First-principles data

reaction Ru(C2H5)Cp(CO)2* → RuCp(CO)2* + C2H5* on Ru(0001) precovered with 1.3 (Cp) per nm², surface cell area 1.59 nm²
functional: harmonic transition-state theory on optB88-vdW//rev-vdW-DF2
remark: the same calculation in rev-vdW-DF2 missed its lab check on clean surfaces' barriers; may be too fast, as any rise to the separated fragments isn't counted
decadic logarithm of the forward rate coefficient in s⁻¹ at 200 °C: 8.2
decadic logarithm of the forward rate coefficient in s⁻¹ at 300 °C: 8.9
decadic logarithm of the forward rate coefficient in s⁻¹ at 400 °C: 9.5
common logarithm of the reaction probability per surface collision from the gas phase at 300 °C, layer blocking not included: 0.0